DFT results

When the reaction HF(g) → F(surface) + 1/2 H2(g) on ZrN (100) surface, bare before adsorption, with 19.1 × 10¹⁴ F atoms/cm² adsorbed (0.84 nm² cell) is calculated with RPBE//r²SCAN+rVV10 (remark: not checked against measurements; a rebuilt layer, which a real surface needn't reach; the slab may be too thin), the average ΔE of reaction over the coverage range from zero to the present coverage is -1.21 eV. We ran RPBE//r²SCAN+rVV10 on the reaction HF(g) → F(surface) + 1/2 H2(g) on initially bare HfN(100), after adsorbing 14.7 F per nm² (0.81 nm² cell) (remark: not checked against measurements; a rebuilt layer, which a real surface needn't reach; r2SCAN+rVV10's magnetism here may be an artefact) and found that its average ΔE of reaction over the coverage range from zero to the present coverage is -1.69 eV. When the reaction H(g) → H(surface) on bare Mo(100) following hydrogen adsorption, 15.2 × 10¹⁴ cm⁻² H added (0.79 nm² cell) is calculated with RPBE//r²SCAN+rVV10 (remark: r2SCAN+rVV10 missed its lab check; r2SCAN+rVV10's magnetism here may be an artefact), the average ΔE of reaction over the coverage range from zero to the present coverage is -2.76 eV. We ran HSE06//r²SCAN+rVV10 on the reaction HCl(g) → HCl(surface, split or whole) on 3.7 HCl nm⁻² on initially bare 4H-SiC(112̄0) (1.07 nm² cell) (remark: r2SCAN+rVV10 missed its lab check on metals) and found that its average ΔE of reaction over the coverage range from zero to the present coverage is -3.34 eV and its interval-averaged reaction energy (coverage from 0.9/nm² to the current coverage) is -3.39 eV. We ran r²SCAN+rVV10 on the reaction O(g) → O(surface) on initially bare Ag(111), after adsorbing 6.9 O per nm² (0.86 nm² cell) (remark: this method missed its lab check; a rebuilt layer, which a real surface needn't reach) and found that its average ΔE of reaction over the coverage range from zero to the present coverage is -3.43 eV. We ran HSE06//r²SCAN+rVV10 on the reaction OH(surface) + HBr(g) → Br(surface) + H2O(g) on hydroxyl-covered MgO(111) with a starting bridging OH coverage of 13.1 nm⁻², after ligand exchange of 3.3 OH per nm² for Br (0.92 nm² cell) (remark: not checked against measurements) and found that its average ΔE of reaction over the coverage range from zero to the present coverage is -0.10 eV and its interval-averaged reaction energy (coverage from 1.1/nm² to the current coverage) is 0.06 eV. We ran RPBE//r²SCAN+rVV10 on the reaction 1/2 H2(g) → H(surface) on bare Rh(111) following hydrogen adsorption, 24.1 × 10¹⁴ cm⁻² H added (0.75 nm² cell) (remark: r2SCAN+rVV10 missed its lab check; a rebuilt layer, which a real surface needn't reach; r2SCAN+rVV10's magnetism here may be an artefact) and found that its average ΔE of reaction over the coverage range from zero to the present coverage is -0.11 eV and its interval-averaged reaction energy (coverage from 16.1/nm² to the current coverage) is 0.29 eV. We ran r²SCAN+rVV10 on the reaction HF(g) → HF(surface, split or whole) on clean (110) surface of rutile-phase SnO₂ following HF adsorption to a coverage of 0.8 molecules/nm² (1.29 nm² cell) (remark: not checked against measurements; sensitive to the slab's thickness) and found that its average ΔE of reaction over the coverage range from zero to the present coverage is -2.29 eV. When the reaction HF(g) → F(surface) + 1/2 H2(g) on F-covered Si(111) at 10.4 F atoms/nm², starting from the clean (2×2) reconstruction with adatoms and rest atoms (1.53 nm² cell) is calculated with r²SCAN+rVV10 (remark: this method missed its lab check on metals; a rebuilt layer, which a real surface needn't reach), the average ΔE of reaction over the coverage range from zero to the present coverage is -1.89 eV. When the reaction H2O(g) → O(surface) + H2(g) on Ge(100)-(2×1) with singly H-capped dimer atoms and 3.1 O/nm² adsorbed (1.28 nm² cell) is calculated with RPBE//r²SCAN+rVV10 (remark: r2SCAN+rVV10 missed its lab check on metals; a rebuilt layer, which a real surface needn't reach), the average ΔE of reaction over the coverage range from zero to the present coverage is 0.01 eV. We ran RPBE//r²SCAN+rVV10 on the reaction NH2(surface) + HCl(g) → Cl(surface) + NH3(g) on β-Si₃N₄(101̄0) with 4.5 NH₂ and 4.5 NH per nm², in which Cl has replaced 4.5 NH₂ per nm² (1.32 nm² cell) (remark: not checked against measurements) and found that its average ΔE of reaction over the coverage range from zero to the present coverage is -0.21 eV and its interval-averaged reaction energy (coverage from 3.0/nm² to the current coverage) is -0.14 eV. When the reaction HI(g) → I(surface) + 1/2 H2(g) on bare Al(100) following iodine adsorption, 12.6 × 10¹⁴ cm⁻² I added (1.27 nm² cell) is calculated with rev-vdW-DF2//r²SCAN+rVV10 (remark: r2SCAN+rVV10 missed its lab check; a lower structure may exist; a rebuilt layer, which a real surface needn't reach), the average ΔE of reaction over the coverage range from zero to the present coverage is -1.19 eV. We ran (RPA+rSE)@PBEsol//r²SCAN+rVV10 on the reaction OH(surface) + HF(g) → F(surface) + H2O(g) on tetragonal SrTiO₃(001), SrO-ended, hydroxylated and restructured, bearing OH bridged between two Sr as well as lattice OH, with 6.6 OH nm⁻² replaced by F (1.21 nm² cell) (remark: not checked against measurements; rSE may overbind here) and found that its average ΔE of reaction over the coverage range from zero to the present coverage is -0.62 eV. We ran rev-vdW-DF2//r²SCAN+rVV10 on the reaction Br(g) → Br(surface) on bare Pd(111) following bromine adsorption, 5.1 × 10¹⁴ cm⁻² Br added (0.79 nm² cell) (remark: r2SCAN+rVV10 missed its lab check; its electronic state is in doubt; r2SCAN+rVV10's magnetism here may be an artefact) and found that its average ΔE of reaction over the coverage range from zero to the present coverage is -3.05 eV. We ran r²SCAN+rVV10 on the reaction N(surface) + 3/2 F2(g) → 3 F(surface) + 1/2 N2(g) on F-modified GaN(0001) surface (3 F per 4 top Ga) after exchanging 1.0 N per nm² for 3 F each (1.05 nm² cell) (remark: not checked against measurements; a rebuilt layer, which a real surface needn't reach; the polar slab has an unscreened field) and found that its average ΔE of reaction over the coverage range from zero to the present coverage is -10.80 eV. When the reaction O(surface) + 2 HF(g) → 2 F(surface) + H2O(g) on initially clean monoclinic WO₃(001) with 1.8 × 10¹⁴ O atoms per cm² replaced, each by 2 F atoms (1.08 nm² cell) is calculated with r²SCAN+rVV10 (remark: not checked against measurements), the average ΔE of reaction over the coverage range from zero to the present coverage is -0.95 eV and the interval-averaged reaction energy (coverage from 0.9/nm² to the current coverage) is -0.95 eV.